When H6Li2PdPt (R-3) is calculated with DFT (r2SCAN), the computed band gap is 0.00 eV. We ran DFT (r2SCAN) on Ba6InZn5 (Cmmm) and found that its absorption of a small sphere in water (400 to 700 nm) is 36 μm²/μm³ and its absorption of a small sphere in water (700 to 1350 nm) is 7.7 μm²/μm³. We ran DFT (r2SCAN) on O7ReSi2Yb (C2) and found that its net moment is 0.00 μB/atom. We ran r2SCAN+rVV10 on CoLa2N (Immm) and found that its net moment is 0.00 μB/atom. We ran DFT (r2SCAN) on AlMg2Sc (Pmmm) and found that its elastic constant (C11) is 67.1 GPa, its elastic constant (C12) is 64.3 GPa, its elastic constant (C13) is 44.7 GPa, its elastic constant (C22) is 109 GPa, its elastic constant (C23) is 12.0 GPa and its elastic constant (C33) is 114 GPa. When CaPd5As2 (Immm) is calculated with DFT (r2SCAN), the energy of formation is -0.61 eV/atom. When C3H7FeN2O2S (P-1) is calculated with r2SCAN+rVV10, the elastic constant (C11) is 17.0 GPa, the elastic constant (C12) is 10.3 GPa, the elastic constant (C13) is 6.4 GPa, the elastic constant (C22) is 17.2 GPa, the elastic constant (C23) is 8.3 GPa and the elastic constant (C33) is 18.0 GPa. We ran DFT (r2SCAN) on Co6IrRh (P-6m2) and found that its permittivity at 633 nm (ε1) is -5.6 and its permittivity at 633 nm (ε2) is 38.